Computed values

r²SCAN + defect scattering theory predicts that a Ca substitutional (Ca_Ta) in Ta [Im-3m, cubic] has a specific residual resistivity (dilute limit) of 6.02 μΩ cm per at.%.
CCSD(T)//ωB97X-D3(BJ) gives gaseous nPr (name: propyl radical) (remark: the ion is at best metastable) an adiabatic electron affinity of -0.02 eV.
LC-ωPBE-D3(BJ)/SMD//B3LYP-D4 predicts that H3PO4 attack on a Ga(OH)F(H2O)-OGa(OH)2(H2O) cluster representing Ga2O3 with Ga–O bond rupture in aqueous medium (3 further explicit waters, etchant at 1 mol/L, a path on which the metal first binds the new group) (remark: this method missed its lab check; the metal has fewer neighbors than in many solids, so may react far more easily than its film; the metal may hold too few waters; ωB97M-V's barriers on metals are below measured ones; forms with a further bridge, which can be much lower, were left out) has a free energy of activation ΔG_act (25 °C, max. rise from reactants or any prior minimum) of 46.4 kJ/mol and a log₁₀(k_TST/s⁻¹) per bond (25 °C, [etchant] = 1 M) of 4.7.
transition-state theory on optB88-vdW//r²SCAN+rVV10 predicts that the reaction Hf(NO3)4 → Hf(NO3)3* + NO3* (with one of the surface's OH pulled off it and onto the Hf) on a-Ta2O5 slab with 4.7 surface OH per nm² (1.27 nm² cell, gas at 10 Pa) (remark: r2SCAN+rVV10 missed its lab check on sticking probabilities; one patch of a glass that a learned potential made; the slab has a lower form; with estimated vibrations) has a base-10 logarithm of the unimolecular rate constant from the adsorbed state in s⁻¹ at 250 °C of 0.6.
HSE06 gives a native Zr interstitial (Zr_i) in baddeleyite (ZrO2) (charge +1, spin 1/2, about C1 symmetry, nucleus: Zr with 7 O at 2.06 to 2.33 Å and 1 Zr at 2.57 Å, 2.57 Å from the atom with the most spin) (remark: hardly checked against measurements for such a metal; the orbital term is left out, and may be large; the isotropic part lacks core polarization) a ⁹¹Zr anisotropic hyperfine coupling constant b (A∥ = a + 2b) of 2.36 MHz.
ωB97M-V//ωB97X-D3(BJ) gives gaseous RuHF (name: fluorohydridoruthenium) (remark: a ground state's spin is unsure) a lowest-energy spin multiplicity of 5.
r²SCAN+rVV10 on r²SCAN geometries predicts that an additional lead atom in the amorphous Al2O3 matrix (charge +2, Fermi level at mid-gap, mean over cells' lowest sites) (remark: not checked against measurements; a learned potential made the glass; the glass settled further in some cells) has a solution energy referenced to bulk Pb of 1.61 eV and a dissolution energy with respect to a free Pb atom of -1.49 eV.
LDA gives wurtzite Al0.67Sc0.33N with Ga on 8.33% of the cation sites ((0001) film at -2% biaxial strain, one quasi-random Al28Sc16Ga4N48 cell) (remark: the same calculation in HSE06 missed its lab check) a computed E_gap (counting any defect levels) of 3.46 eV.
ωB97M-V/SMD//B3LYP-D4 predicts that Si-O bond breaking by acid hydrolysis (H3O⁺, aqueous) in the Si(OH)3-OSi(OH)3 cluster model of SiO2 (2 further explicit waters, etchant at 1 mol/L, associative path) (remark: this method missed its lab check; probably too high, as the hydronium must stay beside the bond) has a free energy of activation ΔG_act (25 °C, max. rise from reactants or any prior minimum) of 82.2 kJ/mol, a log₁₀(k_TST/s⁻¹) per bond (25 °C, [etchant] = 1 M) of -1.6 and a decimal logarithm of the second-order Eyring rate coefficient per bond in dm³ mol⁻¹ s⁻¹ at 25 °C and infinite dilution of -1.6.
LAK on r²SCAN geometries gives a Zn atom (neighbours O at 1.89, 1.90 and 1.90 Å; nearest metal Zn at 3.06 Å; 2.28 Å from the defect) at an O vacancy (charge +2; the missing O was bonded to 2 In and 2 Zn; nearest metals Zn at 2.3 Å, In at 2.6 Å, Zn at 2.8 Å, In at 2.8 Å and Ga at 3.1 Å) in amorphous In-Ga-Zn-O (In:Ga:Zn = 5:1:3) (remark: such values missed their lab check; a learned potential made the glass; includes a lasting rearrangement of the glass) a C_Q(⁶⁷Zn) of 55.7 MHz and an electric-field-gradient (EFG) asymmetry η of 0.22.
HSE06 on r²SCAN geometries gives an O atom (bonded to 1 In and 2 Ga; 3.45 Å from the defect) at an O vacancy holding two H (charge 0; as two H on metals; the missing O was bonded to 1 Ga and 3 Zn; nearest metals Zn at 1.7 Å, Zn at 1.9 Å, Zn at 1.9 Å, Ga at 2.4 Å and In at 3.5 Å) in amorphous In-Ga-Zn oxide (In:Ga:Zn = 1:2:1) (remark: such values missed their lab check; a learned potential made the glass; includes a lasting rearrangement of the glass) a ¹⁷O quadrupole coupling C_Q (eQV_zz/h) of 6.64 MHz.
r²SCAN+rVV10 gives MoCl5 adsorbed on a full inhibitor layer of CF3C2H4SH (bound by CF3C2H4SH + OH* → C3H4SF3* + H2O; 2.7 per nm²) on a-Al2O3 slab with 7.2 surface OH per nm² (1.11 nm² cell) (remark: one patch of a glass that a learned potential made; the slab has a lower form) a closest approach of the molecule's Cl to any surface H atom of 2.11 angstrom, a shortest Mo–S distance between the molecule and an inhibitor (Mo in the molecule, S in the inhibitor) of 2.50 angstrom, an elevation of the precursor's Mo above the highest non-hydrogen atom of the undisturbed layer of -2.5 angstrom and a total Bader charge of the adsorbed molecule of -0.42 e.